Computed values

Calculations on H_i in amorphous InGaZnO4 (averaged over sites) with HISS + transition-state theory with r²SCAN prefactors (remark: a learned potential made the glass; not checked against measurements; only 18 of 64 sites gave a value; in r2SCAN it would probably ionise first at some sites; a larger cell would probably lower r2SCAN's barrier at most sites) yield a log10 of the lowest-barrier hop's rate per second (charge -1, from H on metal to a hydroxyl, at 100 °C) of -4.9, a log10 of the lowest-barrier hop's rate per second (charge -1, from H on metal to a hydroxyl, at 250 °C) of 0.3 and a log10 of the lowest-barrier hop's rate per second (charge -1, from H on metal to a hydroxyl, at 400 °C) of 3.3.

Calculations on wurtzite AlN alloyed with Sc at 41.7% of the cation sites ((0001) thin film, +1% epitaxial strain, one Al28Sc20N48 SQS supercell, lowest unconstrained path found for ferroelectric switching of 48 f.u.) with DFT-PBEsol (remark: not checked against measurements) yield a switching barrier of 37.4 meV per formula unit.

With rev-vdW-DF2, we obtain for Cp adsorbed on N-terminated ε-TaN(10-11) a shortest bond from adsorbate C to surface Ta of 2.29 Å and a longest C-C bond length within the adsorbate of 1.52 Å.

With rev-vdW-DF2//r²SCAN+rVV10, we obtain for the reaction Sr(Me2amd)2* → Sr vacancy + Sr(Me2amd)2(g) (Me2amd = N,N'-dimethylacetamidinate) at a top Sr atom (originally bonded to 7 F) on (111) SrF2 surface (1.29 nm² surface cell) (remark: not checked against measurements) a desorption energy of the etch product of 4.39 eV.

With transition-state theory on r²SCAN+rVV10, we obtain for dicarbonyl(cyclopentadienyl)cobalt adsorbed on amorphous Al2O3 with 7.2 OH per nm² (1.11 nm² cell, gas at 10 Pa) (remark: not checked against measurements; includes a surface proton's move; one patch of a glass that a learned potential made; the slab has a lower form) a log10 of the equilibrium fractional coverage by the intact molecule, ignoring reactions (250 °C) of -6.0.

With r²SCAN-D4//ωB97X-D3(BJ), we obtain for the gas-phase dissociative ionization e⁻ + TeCl(OiPr) → TeCl⁺ + OiPr + 2 e⁻ (remark: not checked against measurements) a thermochemical threshold energy at 0 K of 10.95 eV.

With DFT-r2SCAN, we obtain for Cl solute at the hcp Ru Σ7 (0001) twist grain boundary (substituted for Ru where the boundary is most open, one solute atom per 1.33 nm² of grain boundary) (remark: this method missed its lab check) a segregation energy from a substitutional site in bulk Ru (negative if bound) of -1.30 eV.

Calculations on Pt in place of one Ti atom 4.2 Å below the Si-terminated C49-TiSi2(021) surface (axes a < c < b) with BEEF-vdW on rescaled rev-vdW-DF2 geometries (remark: the same calculation in rev-vdW-DF2 missed its lab check on pure metals; the real surface would probably be partly covered by its own adatoms) yield a substitution energy (Pt taken from solid Pt, Ti returned to solid Ti) of 2.60 eV and a segregation energy (from the like site 4.5 Å deep, negative if this site is favored) of 0.09 eV.

Calculations on the aqueous reaction Si(CH3)2(OH)-CH3 + H2O (Si–C cleavage, low-k organosilicate cluster model) (3 further explicit waters, in pure water, dissociative path) with ωB97M-V/SMD//B3LYP-D4 (remark: this method missed its lab check; the change with temperature is unreliable) yield a Gibbs energy barrier at 80 °C (largest rise from the reactants or any minimum reached first) of 215.3 kJ/mol, a log10 of the Eyring rate per bond in s⁻¹ (80 °C, in pure water) of -19.0, a Gibbs energy barrier at 160 °C (largest rise from the reactants or any minimum reached first) of 229.4 kJ/mol and a log10 of the Eyring rate per bond in s⁻¹ (160 °C, in pure water) of -14.7.

With DFT-r2SCAN, we obtain for a Ga atom (bonded to 4 O; 3.39 Å from the defect) at an O vacancy holding one H (charge -1; as H on metal; the missing O was bonded to 3 In and 1 Ga; nearest metals Ga at 1.6 Å, In at 2.2 Å, In at 2.4 Å, In at 2.5 Å and Ga at 3.4 Å) in a-InGaZnO (In:Ga:Zn = 2:1:2) (remark: not checked against measurements; a learned potential made the glass; the structure isn't a minimum in HSE06; it may ionize in a larger cell; metals trap two of the electrons, and in HSE06 such forms are almost never as stable as charge +1; without the cell's charged background, about 0.2 eV higher per unit of positive charge; with the core hole its sign may differ) an initial-state Ga 1s binding-energy shift (relative to its element's mean in the defect-free film) of -0.20 eV and an initial-state Ga 1s binding-energy shift (relative to the same atom without the defect) of -0.06 eV.

With ωB97M-V/SMD//B3LYP-D4, we obtain for the first transition state in the aqueous cleavage of the Si-N bond of SiCl(OH)2-NHSiH3 (a cluster model of nitride with leftover Cl) by F⁻ (3 further explicit waters, etchant at 1 mol/L, associative path; at this point: Si-F forms) a Si-N Wiberg bond order (bond to the leaving group) of 0.79, an intrinsic atomic orbital charge on the central Si of 1.73 e, an intrinsic atomic orbital charge on the leaving N of -1.19 e and a Si-F Wiberg bond order (forming bond) of 0.13.

Calculations on the reaction Ni(CO)2* + 2 Cl* → NiCl2(CO)2(g) at the added Ni atom (originally bonded to 4 Cl) on NiCl2(10-14) with an extra NiCl2 formula unit (1.44 nm² surface cell) with HSE06-D3(BJ)//r²SCAN+rVV10 (remark: not checked against measurements) yield a desorption energy of the etch product of 1.20 eV.

With r²SCAN on r²SCAN+rVV10 geometries, we obtain for a free-standing (011) slab of polar orthorhombic (Pca21) HfO2 with 8 cation layers (c as the polar axis, uptake of 3 H2O per surface plus transfer of 1 H⁺ from the positive to the negative surface, cell area 37 Å²) (remark: not checked against measurements) a surface energy (mean of both faces, relative to the crystal and free H2O at 0 K) of -0.16 J/m2, an energy relative to the bulk monoclinic (P21/c) phase and free H2O at 0 K of 15.0 meV per cation and an energy of the crystal that it was cut from relative to the bulk monoclinic (P21/c) phase of 61.7 meV per cation.

Calculations on the Hf_Si–V_O pair in alpha-quartz silicon dioxide in P3_221, #154 (charge -1, spin 1/2, about C1 symmetry, nucleus: Hf with 3 O at 1.96 to 1.97 Å and 1 Si at 2.62 Å, part of the defect and with the most spin) with DFT-HSE06 (remark: hardly checked against measurements for such a metal; a lower, rearranged state exists; the orbital term is left out, and may be large; the isotropic part lacks core polarization) yield a principal ¹⁷⁷Hf hyperfine value (smallest in size) of -9.03 MHz, a principal ¹⁷⁷Hf hyperfine value (middle in size) of 23.4 MHz and a principal ¹⁷⁷Hf hyperfine value (largest in size) of 65.7 MHz.

With harmonic transition-state theory on optB88-vdW//rev-vdW-DF2, we obtain for the dissociation of adsorbed CH3OH into adsorbed CH2OH and H on the Co/Si-terminated CoSi(100) surface (remark: the same calculation in rev-vdW-DF2 missed its lab check on barriers) a log10 of the forward rate constant in s⁻¹ (200 °C) of 3.2, a log10 of the forward rate constant in s⁻¹ (300 °C) of 4.9, a log10 of the forward rate constant in s⁻¹ (400 °C) of 6.1, a log10 of the backward rate constant in s⁻¹ (300 °C, per site at unit coverages) of 8.7 and a log10 of the reaction probability per collision from the gas (300 °C) of -4.4.

With r²SCAN ΔSCF on r²SCAN+rVV10 geometries, we obtain for a surface N atom (bonded to H and Si, and to Zr of the adsorbate; donating an H bond to N; level with the adsorbate-free surface's top heavy atom) beside the adsorbed product of the step N-Zr(C5H5)(NMe2)2* + NH3 → N-Zr(C5H5)(NH2)(NMe2)* + HNMe2 (earlier: ZrCp(NMe2)3 binds at N-H and loses NMe2 as HNMe2) on β-Si3N4 (0001) facet functionalized with NH2 at 6.0/nm² and NH at 6.0/nm² (adsorbed at a surface density of 0.67 × 10¹⁴ per cm²) (remark: its lab check passed, but had no case like this; the product may have lower forms) a core-level N 1s binding energy (from the vacuum level of the adsorbate-free surface, calibrated to one measured line) of 400.28 eV, a core-level N 1s binding-energy shift (relative to the substrate's own line) of -0.14 eV, an initial-state part of the N 1s shift (relative to the substrate's own line) of -0.07 eV and a final-state (screening) part of the N 1s shift (relative to the substrate's own line) of -0.07 eV.

Calculations on the reaction N2H4* → 2 NH2* on Mo(110) precovered with 8.0 O per nm² (1.12 nm² cell) with rev-vdW-DF2 yield a N-N distance in the transition state (breaking bond) of 1.83 Å, a magnitude of the transition state's imaginary frequency (rigid slab) of 540 cm-1, a net Bader charge on the adsorbate in the transition state of -0.10 e and a zero-point correction to the forward barrier of -0.10 eV.

With RPBE on rescaled r²SCAN geometries, we obtain for a free-standing (100) nanofilm (thickness 0.64 nm) of TiN (titanium mononitride) in Fm-3m, #225 (3-atomic-layer slab, ordered H adsorption on the top side at a coverage of 5.6 × 10¹⁴ atoms/cm², conduction along [001] at 300 K) (remark: not checked against measurements) a ballistic conductance per width (Fermi level shifted by -0.2 eV) of 7.15 G₀/nm, a ballistic conductance per width (Fermi level shifted by -0.1 eV) of 6.96 G₀/nm, a ballistic conductance per width (Fermi level shifted by +0.1 eV) of 7.11 G₀/nm and a ballistic conductance per width (Fermi level shifted by +0.2 eV) of 8.34 G₀/nm.

Calculations on a 5-layer stack of BN in Ab Bc Ca Ac Ca stacking (sites labeled bottom to top, uppercase for anions and lowercase for cations) with HSE06-D3(BJ) on r²SCAN+rVV10 geometries (remark: not checked against measurements) yield an electrostatic potential step (vacuum above minus below) of 231.2 mV and an out-of-plane 2D polarization (positive upward) of 2.047 pC/m.

Calculations on a surface N atom (bonded to 2 H and Al, and to Al of the adsorbate; donating 2 H bonds to N; level with the adsorbate-free surface's top heavy atom) beside the adsorbed product of the step N-AlMeCl* + NH3 → N-AlCl(NH2)* + CH4 (earlier: AlMe2Cl monomer binds at N-H and loses Me as CH4) on (NH2 + H)/AlN(10-10) (one Al-NH2 bond per top Al, one N-H bond per top N) (adsorbed at a surface density of 1.08 × 10¹⁴ per cm²) with HSE06 ΔSCF on r²SCAN+rVV10 geometries (remark: its lab check passed, but had no case like this; the product may have lower forms) yield a core-level N 1s binding energy (from the vacuum level of the adsorbate-free surface, calibrated to one measured line) of 402.88 eV and a core-level N 1s binding-energy shift (relative to the substrate's own line) of 1.94 eV.

With scalar-relativistic r²SCAN, we obtain for an isolated pair of neutral Br and Lu atoms (lowest electronic state found, classical scattering by the repulsive part of the potential, Br striking Lu at rest, by laboratory energy) (remark: not checked against measurements) a nuclear stopping cross section (at 146 eV) of 308 eV Å², a nuclear stopping cross section (at 437 eV) of 581 eV Å², a nuclear stopping cross section (at 1457 eV) of 1080 eV Å² and a nuclear stopping cross section (at 4370 eV) of 1810 eV Å².

With ωB97X-D3(BJ), we obtain for gaseous InMe(OH)⁺ (singlet, cation of: hydroxo(methyl)indium) a Hirshfeld charge on the In atom of 1.05 e, a Hirshfeld charge on the methyl ligand of 0.10 e and a Hirshfeld charge on the hydroxo ligand of -0.15 e.

With DD-r²SCAN, we obtain for the point defect Re_i in diamond cubic elemental silicon in Fd-3m, #227 (total spin moment of 1 μB in the 0 charge state and 2 μB in the -1 charge state) (remark: the spin is unsure; such values missed their lab check) an emission width at 0 K (electron capture at charge 0) of 0.06 eV and an emission width at 0 K (hole capture at charge -1) of 0.06 eV.

With DFT-r2SCAN, we obtain for P at the Σ5 (210)[001] symmetric tilt grain boundary in fcc Rh (substituting for Rh 1.2 Å from the boundary plane, one solute atom per 0.81 nm²) (remark: this method missed its lab check) a segregation energy from a substitutional site in bulk Rh (negative if bound) of -1.76 eV.

Calculations on gaseous RuF(OH)⁺ (quartet, cation of: fluoro(hydroxo)ruthenium) with r²SCAN-D4//ωB97X-D3(BJ) (remark: a ground state's spin is unsure) yield an electronic energy of the doublet relative to the quartet of 0.38 eV and an electronic energy of the sextet relative to the quartet of 0.20 eV.

With ωB97M-V//ωB97X-D3(BJ), we obtain for gaseous B2H6 (name: diborane) (remark: not checked against measurements; the ion is at best metastable) an adiabatic electron affinity (the anion is rearranged) of -0.23 eV and an anion vertical detachment energy (the anion is rearranged) of 2.74 eV.

With ωB97M-V/SMD//B3LYP-D4, we obtain for the first transition state in the aqueous cleavage of the Si-N bond of Si(SiH3)(NH2)2-NHSiH3 (a cluster model of silicon-rich nitride) by HF2⁻ (3 further explicit waters, etchant at 1 mol/L, associative path; at this point: Si-F forms) a Si-N Wiberg bond order (bond to the leaving group) of 0.87, an intrinsic atomic orbital charge on the central Si of 1.36 e, an intrinsic atomic orbital charge on the leaving N of -1.16 e and a Si-F Wiberg bond order (forming bond) of 0.05.

Calculations on an adsorbed layer of AlF on Al-terminated Al3Ti(110) (surface cell area 1.4 nm²) with RPBE//rev-vdW-DF2 (remark: not checked against measurements; lies above a mixture of thinner and denser layers in rev-vdW-DF2) yield a mean adsorption energy per adsorbate (negative if bound) (4.3 per nm²) of -1.63 eV.

Calculations on SiHF adsorbed on the Ir(211) surface with r²SCAN+rVV10//rev-vdW-DF2 (remark: the same calculation in rev-vdW-DF2 missed its lab check; some starts fell apart, so it may be short-lived) yield a formation energy (against HF(g), SiH4(g) and H2(g)) of -3.46 eV.

With optB88-vdW//r²SCAN+rVV10, we obtain for Hf(NO3)4 adsorbed on a full inhibitor layer of acetylacetone (enol) (bound by Hacac → C5H7O2* + ½ H2; 2.7 per nm²) on bare Cu(111) surface (1.48 nm² supercell) (remark: not checked against measurements; the inhibitors move aside, over an unknown barrier) a molecular adsorption energy (negative if bound) of -1.61 eV.

Calculations on ScOsB2 in Pnma (r2SCAN structure, axes b < a < c) with r²SCAN + Boltzmann transport with a constant relaxation time (remark: this method missed its lab check on Hall coefficients for a constant mean free path) yield an ordinary weak-field Hall coefficient at 295 K (negative if electron-like) (field along a) of -18.6 ×10⁻¹⁰ m³/C, an ordinary weak-field Hall coefficient at 295 K (negative if electron-like) (field along b) of 0.476 ×10⁻¹⁰ m³/C, an ordinary weak-field Hall coefficient at 295 K (negative if electron-like) (field along c) of 0.763 ×10⁻¹⁰ m³/C and an ordinary weak-field Hall coefficient at 295 K (negative if electron-like) (averaged over directions) of -5.78 ×10⁻¹⁰ m³/C.

Calculations on gaseous MoF4 with PBE0-D3(BJ) yield a dipole moment of 0.01 D, a HOMO energy of -7.46 eV, a calculated HOMO-LUMO gap of 4.89 eV, a zero-point energy of 19.9 kJ/mol and a standard entropy at 298 K of 343 J/(mol K).